Mn2Nb2O7 (C2/m) by DFT-PBEsol (remark: not the ground state) => D_calc 4.455 g/cc, ⟨d_NN⟩ 1.894 Å, length of lattice vector a 6.636 Å, b 8.791 Å, c-axis lattice parameter 5.326 Å, angle β between the conventional lattice vectors a and c 102.0 deg
ordered In0.6Ga0.4P0.6Sb0.2As0.2 (Pm) by DFT-PBE => D_calc 4.821 g/cc, ⟨d_NN⟩ 2.535 Å, length of lattice vector a 7.311 Å, b 4.217 Å, c-axis lattice parameter 17.45 Å, angle β between the conventional lattice vectors a and c 98.03 deg
ordered CaI1.25Br0.75 (Cm) by DFT (r2SCAN) => D_calc 3.692 g/cc, ⟨d_NN⟩ 3.000 Å, length of lattice vector a 14.05 Å, b 9.051 Å, c-axis lattice parameter 9.779 Å, angle β between the conventional lattice vectors a and c 131.5 deg
Al4AsP3 (P-43m) by DFT-PBE => D_calc 2.663 g/cc, ⟨d_NN⟩ 2.401 Å, length of lattice vector a 5.560 Å, average distance between As and its 4 nearest neighbours 2.451 Å, average distance between P and its 4 nearest neighbours 2.394 Å
ordered Ta1.5Nb1.5CN2 (C2) by DFT-PBE => D_calc 10.59 g/cc, ⟨d_NN⟩ 2.099 Å, length of lattice vector a 10.81 Å, b 5.301 Å, c-axis lattice parameter 5.872 Å, angle β between the conventional lattice vectors a and c 122.9 deg
ordered Mg0.2Cd0.2Zn0.6O (Cm) by DFT-PBEsol => D_calc 5.437 g/cc, ⟨d_NN⟩ 1.991 Å, length of lattice vector a 10.92 Å, b 3.287 Å, c-axis lattice parameter 8.080 Å, angle β between the conventional lattice vectors a and c 119.6 deg
Li8Na4Hg3Pb (Pm-3m) by DFT (r2SCAN) => D_calc 4.877 g/cc, ⟨d_NN⟩ 2.975 Å, length of lattice vector a 6.880 Å, average distance between Pb and its 8 nearest neighbours 2.987 Å, average distance between Hg and its 8 nearest neighbours 2.977 Å
ordered In0.5Ga0.5P3O9 (P1) by DFT-PBE => D_calc 3.183 g/cc, ⟨d_NN⟩ 1.565 Å, length of lattice vector a 6.585 Å, b 7.496 Å, c-axis lattice parameter 8.429 Å, average distance between In and its 6 nearest neighbours 2.155 Å
GaAlInB5N8 (Pm) by DFT-PBEsol => D_calc 4.774 g/cc, ⟨d_NN⟩ 1.626 Å, length of lattice vector a 4.767 Å, b 2.783 Å, c-axis lattice parameter 9.902 Å, angle β between the conventional lattice vectors a and c 90.00 deg
ordered Ag2MgGeTe2.5S1.5 (P1) by DFT-PBEsol => D_calc 5.184 g/cc, ⟨d_NN⟩ 2.453 Å, length of lattice vector a 7.166 Å, b 7.196 Å, c-axis lattice parameter 8.774 Å, average distance between S and its 4 nearest neighbours 2.509 Å
CuRh3 (Pm-3m) by DFT-PBEsol => D_calc 11.79 g/cc, ⟨d_NN⟩ 2.647 Å, length of lattice vector a 3.743 Å, average distance between Rh and its 12 nearest neighbours 2.647 Å, average distance between Cu and its 12 nearest neighbours 2.647 Å
La4Te3SO4 (Cm) by DFT-PBE => D_calc 6.258 g/cc, ⟨d_NN⟩ 2.485 Å, length of lattice vector a 6.243 Å, b 14.09 Å, c-axis lattice parameter 6.240 Å, angle β between the conventional lattice vectors a and c 90.98 deg